PET-OMAD-S (machine-learned potential) predicts that C5Si4Ta [R3m, #160] has a formation energy per atom of -0.11 eV/atom. DFT (PBEsol) predicts that ordered Cd0.5Zn0.5HfO3 [R3, #146] has a m_e* of 0.41 m_e. DFT (PBEsol) predicts that Fe5Ni3 [C2] (-3% uniaxial strain along [010]) has a longest Fe bond length in the first coordination shell of 2.557 Å and an average lateral strain of 1.230 %. DFT (PBEsol) predicts that ordered Zr0.5Ti0.5O2 [Cm, #8] (uniaxial [010] strain of -0.8%) has an atomic volume of 13.3 Å³ per atom. DFT (PBE) predicts that C2Si3 [Imm2] has a DOS within ~0.2 eV of E_F of 0.310 states/eV per atom. MACE-MPA-0 (machine-learned potential) gives BaWP2O8 [C2/m] a Voigt–Reuss–Hill shear modulus of 26.46 GPa and a VRH-averaged elastic modulus E of 68.39 GPa. DFT (PBE) predicts that CdCeNi4 [F-43m, #216] (uniaxial [001] strain of +0.75%) (remark: without LO-TO splitting) has a top zone-centre optical mode of 282 cm⁻¹. PBE+D3(BJ) gives Janus SnSSe [P3m1] an atomic volume of 24.0 Å³ per atom. rev-vdW-DF2 gives CsCu2Cl3 [Cmcm] a formation energy per atom of -1.09 eV/atom. DFT (PBEsol) gives ordered SrHf0.5Ti0.5O3 [Amm2, #38] (uniaxial [100] strain of +2.4%) a ΔE vs. the undeformed cell of 5.947 meV/atom and a uniaxial stress (tension positive) of 6.232 GPa. DFT (PBEsol) predicts that ordered SrZr0.5Ti0.5O3 [Pmm2, #25] (remark: doubtful) has a unit cell dimension c of 4.105 Å and a Zr-site bond length averaged over the 6 nearest neighbours of 2.051 Å. DFT (PBE) predicts that Sc5GaN6 [C2/m] has a hole conductivity effective mass (directional harmonic mean) of 0.418 m_e. DFT (PBEsol) predicts that Na3V6N11 [P4bm] (+3.6% biaxial strain in the (100) plane) has a hole conductivity effective mass (directional harmonic mean) of 1.862 m_e, a ΔE vs. the undeformed cell of 10.33 meV/atom and an avg. in-plane stress (+ = tension) of 3.411 GPa. DFT (PBEsol) predicts that Ce3InO [Pm-3m, #221] has an elastic stiffness coefficient c44 of 44.24 GPa, a largest on-site spin moment of 0.449 Bohr magnetons, a ν_H of 0.243, an isotropic aggregate V_P of 4.291 km/s, a transverse elastic wave velocity in the polycrystal of 2.501 km/s and an elastic-constant Debye temperature T_D of 293.5 K. DFT (PBEsol) predicts that ordered Ge0.125Si0.875 [Amm2, #38] (uniaxial [001] strain of +0.5%) has a longest Ge bond length in the first coordination shell of 2.398 Å and an average lateral strain of -0.140 %. DFT (PBE) gives AsIn3Sb2 [Imm2, #44] (+1.5% axial strain along [100] at fixed cross-section) (remark: without LO-TO splitting) a top zone-centre optical mode of 189 cm⁻¹.